First-principles data

Q: What does HSE06 hybrid DFT give for BiAs2P7 in P21/c?
A: The E<sub>form</sub> is 0.03 eV atom⁻¹.

Q: What does G₀W₀@r²SCAN give for SrTl<sub>2</sub>O<sub>2</sub> in R-3m (start: r²SCAN)?
A: The minimum direct G0W0 band gap (r2SCAN starting point) is 2.64 eV and the difference between the direct and fundamental band gaps (G0W0 from r2SCAN) is 0.00 eV.

Q: What does r²SCAN+rVV10 give for BiAu<sub>2</sub>YLa<sub>4</sub> in C2/m?
A: The volumetric mass density is 8.60 g/cm³, the decomposition energy ΔE<sub>d</sub> (compound minus competing phases) is 59 meV atom⁻¹, the atomisation energy per atom is 4.68 eV atom⁻¹ and the electronic DOS g(E<sub>F</sub>) is 0.90 per eV per atom.

Task: estimate the r2SCAN meta-GGA result for Ni<sub>8</sub>Mn<sub>2</sub>TaSc in P-4m2.
Answer: cell volume per atom 12.4 A^3/atom

Task: estimate the r2SCAN meta-GGA result for Pd<sub>10</sub>Li<sub>13</sub>H<sub>13</sub> in Pmmm.
Answer: net magnetic moment μ 0.00 μB per atom

Q: What does r2SCAN meta-GGA give for Ir4Si in Cmmm?
A: The volumetric mass density is 18.12 g/cm³, the atomisation energy per atom is 6.76 eV atom⁻¹ and the electronic DOS g(E<sub>F</sub>) is 0.891 per eV per atom.

Q: What does r2SCAN meta-GGA give for Ba4Ti11O26 in P1?
A: The volumetric mass density is 4.64 g/cm³, the decomposition energy ΔE<sub>d</sub> (compound minus competing phases) is 23 meV atom⁻¹ and the atomisation energy per atom is 6.63 eV atom⁻¹.

Q: What does r2SCAN meta-GGA give for C15 W<sub>2</sub>Hf (331)?
A: The γ<sub>surf</sub> is 3.41 J m⁻².